Calculated properties

In<sub>2</sub>GaAlO<sub>6</sub> (space group R3), under uniaxial strain of -2.25% in the [1-100] direction, other dimensions fixed
functional: PBEsol
remark: doubtful
hole effective mass m<sub>h</sub>* harmonically averaged over directions: 1.586 m₀

ordered Sc<sub>0.5</sub>Al<sub>0.5</sub>N (space group C2/m)
functional: PBE
hole effective mass m<sub>h</sub>* harmonically averaged over directions: 0.423 m₀

Cd5HgS6 (space group P3m1), +3.38% shear strain between [0001] and [11-20]
functional: LDA
hole effective mass m<sub>h</sub>* harmonically averaged over directions: 0.216 m₀
strain energy: 1.310 meV/atom
shear stress: 0.506 GPa

zinc blende BSb
functional: r2SCAN+rVV10
hole effective mass m<sub>h</sub>* harmonically averaged over directions: 0.194 m₀

ordered Sn<sub>0.25</sub>Si<sub>0.75</sub>O<sub>2</sub> (space group C2)
functional: MS2
remark: doubtful
hole effective mass m<sub>h</sub>* harmonically averaged over directions: 4.275 m₀

H<sub>2</sub>SeO<sub>4</sub> (space group P2<sub>1</sub>2<sub>1</sub>2<sub>1</sub>)
functional: r2SCAN+rVV10
remark: doubtful
hole effective mass m<sub>h</sub>* harmonically averaged over directions: 4.440 m₀

ordered In<sub>0.25</sub>Ga<sub>0.75</sub>P (space group R3m)
functional: PBEsol
hole effective mass m<sub>h</sub>* harmonically averaged over directions: 0.224 m₀

Zn2SnGeO6 (space group R3)
functional: PBEsol
remark: doubtful
hole effective mass m<sub>h</sub>* harmonically averaged over directions: 2.612 m₀

Mg<sub>5</sub>HgO<sub>6</sub> (space group C2/m)
functional: PBE
hole effective mass m<sub>h</sub>* harmonically averaged over directions: 0.969 m₀

Ti<sub>2</sub>N<sub>2</sub>O (space group Cmc2<sub>1</sub>)
functional: LDA
remark: doubtful
hole effective mass m<sub>h</sub>* harmonically averaged over directions: 1.754 m₀

ordered Ge<sub>0.625</sub>Si<sub>0.375</sub> (space group R3m), under uniaxial strain of +2.25% in the [0001] direction
functional: PBEsol
hole effective mass m<sub>h</sub>* harmonically averaged over directions: 0.102 m₀

Cd<sub>3</sub>HgSTe<sub>3</sub> (space group Imm2)
functional: revPBE+D3
hole effective mass m<sub>h</sub>* harmonically averaged over directions: 0.220 m₀